Formula, Symmetry, Functional, Mass per unit volume [g/cc], Energy relative to competing phases [meV atom⁻¹], Atomisation energy per atom [eV atom⁻¹], measured
Ba3SrTi2Re2O12, P63/mmc, DFT-r2SCAN, 7.38, 20, 6.19, -
monoclinic LiK2BO3, #5, DFT-r2SCAN, 2.53, -14, 4.80, "density 2.5 g/cm³ (single crystal, calculated from the measured cell, X-ray diffraction)"